First-principles data

Task: estimate the LAK on r2SCAN geometries result for an In atom (bonded to 6 O; 2.03 Å from the defect) at an O vacancy (charge +2; the missing O was bonded to 2 In and 1 Ga; nearest metals In at 2.0 Å, In at 2.3 Å, Ga at 2.5 Å, In at 3.1 Å and In at 3.4 Å) in amorphous In-Ga-Zn oxide (In:Ga:Zn = 2:1:1) (remark: such values missed their lab check, which had only other elements; a learned potential made the glass; includes a lasting rearrangement of the glass).
Answer: quadrupole coupling C_Q of ¹¹⁵In 285 MHz